At the PET-OMAD-S (machine-learned potential) level, a neutral gallium vacancy (4-fold site) in tetragonal Ba2In5Ga3 (space group P-4m2, #115) (30-atom cell, from the pure elements) shows a defect formation enthalpy ΔHf of 0.63 eV.

According to HSE03, tetragonal Ta2MoRh9 (space group P4/mmm, #123) has a mean density of states in a window of roughly ±0.4 eV centred on EF of 0.476 states/eV per atom.

At the PBEsol level, a germanium atom occupying an indium lattice site (site 2 of 5) in triclinic In5Al2P7 (space group P1, #1) (1 in 10) shows a substitution energy of 1.10 eV.

According to HSE06, a rhodium atom occupying a beryllium lattice site in wurtzite beryllia (space group P6_3mc, #186) (1 in 18) (remark: doubtful: two programs disagree under PBEsol) has a largest atomic spin magnetic moment of 2.176 Bohr magnetons.

According to PBEsol, an arsenic atom occupying a carbon lattice site in rhombohedral B6C (space group R-3m, #166) (1 in 8) has a substitution energy of -0.16 eV.

According to r2SCAN, a neutral lanthanum vacancy (20-fold site) in rhombohedral La3Ag2Al7 (space group R-3m, #166) (48-atom cell) has an average displacement of first-nearest-neighbor atoms away from the defect site of -0.048 Å and a maximum host-atom displacement Δr_max of 0.219 Å.

According to r²SCAN+SOC, tetragonal La2AgCu(110) surface (space group P4/mmm, #123) (10.5 Å film) has a work function of 2.81 eV.

At the LDA level, tetragonal Y4ScCu5(110) surface (space group P4/mmm, #123) (9.6 Å film) shows a mean density of states in a window of roughly ±0.2 eV centred on EF of 0.917 states/eV per atom.

According to PET-MAD-S 1.6 (machine-learned potential), tetragonal Ca4Ru4BC3 (space group I4mm, #107) has a Voigt–Reuss–Hill shear modulus of 38.56 GPa, a Young's modulus (Voigt–Reuss–Hill average) of 96.79 GPa, a largest normal-mode wavenumber at the simulation cell's Brillouin-zone center of 619.9 cm-1, a ΔE_mix vs. P4/nmm CaRuB and P4/nmm CaRuC of -7.746 meV/atom, a ν_VRH of 0.255 and a longitudinal acoustic velocity (polycrystalline average) of 5.178 km/s.

At the TPSS level, a manganese atom occupying a ruthenium lattice site in tetragonal CaRuRhC2 (space group I-4m2, #119) (1 in 5) (remark: doubtful: it includes the strain energy of another functional's geometry) shows a substitution energy of -0.43 eV.

According to N12-SX, orthorhombic Tl2TiO3(100) surface (space group Pnma, #62) (12.6 Å film) (remark: doubtful: the cells may differ in a second way, such as a distortion that only some of them made, so their differences needn't come from the stated change) has a calculated direct band gap of 3.453 eV.

According to optB88-vdW, monoclinic CoCu2(001) surface (space group P2/m, #10) (18.5 Å film) (remark: doubtful: it includes the strain energy of another functional's geometry) has a surface energy per unit area of 2.21 J/m2.